First-principles data

With r²SCAN+rVV10, we obtain for the etch step *RuF + *F → RuF2(g) (the Ru is an adatom, and takes F from the terrace) on Ru(0001) with 4.0 F per nm² on its terrace (1.01 nm² cell) (remark: the open-shell product is less sure) a ZPE correction to the reaction energy toward the non-interacting products of -0.03 eV.
With r²SCAN+rVV10, we obtain for the etch step *AlF + *F → AlF2(g) (the Al is an adatom, and takes F from the terrace) on Al(111) + 0.9 F nm⁻² (terrace) (A = 1.10 nm² per surface cell) (remark: the initial surface has a lower form; the open-shell product is less sure) a ZPE correction to the reaction energy toward the non-interacting products of -0.02 eV.
With r²SCAN+rVV10, we obtain for the reaction SiH2Cl* → SiH2* + Cl* (decomposition of an adsorbed fragment; the group's Cl moves to a surface Si atom that is three or more bonds from its site, and its Si atom bonds to a surface Si atom that is two bonds from its site) at the two atoms of one dimer (Si-SiH2Cl and Si-Cl) on otherwise clean Si(001)-2×1 under +1.5% in-plane strain (lateral cell area of 2.44 nm²) (remark: a bare dimer is flat rather than buckled in some state; on this stretched face a flat dimer may be lower; the path was followed in a higher electronic state) a ZPE contribution to the reaction energy ΔE of 0.00 eV.
Calculations on the ligand transfer F* + Si(CH3)4 → CH3* + SiF(CH3)3, which hands CH3 to a top Sc atom (originally bonded to 5 F) on ScF3(100) at its fivefold site (1.62 nm² cell) with r²SCAN+rVV10 (remark: the product has a lower form) yield a difference in zero-point vibrational energy between the separated products and the separated reactants of -0.05 eV.